DFT results

| crystal | space group | theory | remark | result |
|---|---|---|---|---|
| Li2BaGeO4 | I-42m | HISS+SOC | - | theoretical Eg 6.6 eV |
| Sr2Ag | Pnma | PBEsol | without LO-TO splitting | top zone-centre optical mode 121 1/cm |